Computed values

| formula | space group | system | method | calculated minimum vertical band gap [eV] |
|---|---|---|---|---|
| cubic Ba3PCl3 | Pm-3m, no. 221 | on the lattice of Sr3PCl3 | hybrid DFT (HSE06) | 0.889 |